DFT results

## one calcium atom on free-standing monolayer 1H-MoSe2 with a vacancy of one molybdenum and all its six selenium neighbours, at the relaxed adatom position
r2SCAN+rVV10 results
net atomic charge of Ca from Bader analysis: 1.48 e
Hirshfeld spin moment of Ca: 0.03 μ_B
total magnetisation: 2 μ_B
nearest-neighbour Ca–Se distance: 3.09 angstrom
nearest-neighbour Ca–Mo distance: 3.50 angstrom

## cubic Au [Fm-3m, cubic], substitutional Ca (Ca_{Au})
DFT (r2SCAN) results
q_Bader(Ca): 1.39 e
μ(Ca): 0 μ_B
relaxation volume: 7.1 Å3
shortest Ca-Au interatomic distance: 2.96 angstrom

## calcium interstitial in amorphous Si2N2O, charge state 0, averaged over the lowest-energy site in each cell
DFT (r2SCAN) results
remark: a learned potential made the glass; the guest binds to a flaw of the glass in some cells
net atomic charge of Ca from Bader analysis: 1.58 e
total magnetisation: 0.0 μ_B